Simulation summary

[r2SCAN + T-matrix and Boltzmann transport] ZnInGaO4 (space group R3m), point defect Al_i, single-mode RTA at T = 300 K, ordered approximant, net defect charge +3 e, 1×10²⁶ defects/m³, e-ph scattering omitted (remark: this method missed its lab check on dopants that give free carriers; the defect's scattering is probably a little low; the real, disordered material conducts heat much less well): phonon frequency (below which 50% of the heat is carried) = 1.2 THz, phonon mean free path (below which 50% of the heat is carried) = 310 nm